Na$_2$AgCu$_3$Cl$_6$ (P31m, no. 157)
functional: HSE
remark: doubtful: it includes the strain energy of another functional's geometry
energy of mixing ΔE$_{mix}$ (reference states: AgCuCl$_2$ and NaCuCl$_2$, both in space group P3m1): -4.989 meV/atom